Computed values

subsurface interstitial C under the Si/Ti-terminated Ti5Si3(0001) surface, 2.1 C atoms/nm², most stable site 2.15 to 4.3 Å deep by rev-vdW-DF2 -> C z-coordinate relative to the top atoms of the clean slab (positive towards vacuum) -3.85 Å, minimum C–Ti interatomic distance 2.15 Å, net Bader charge of C -1.82 e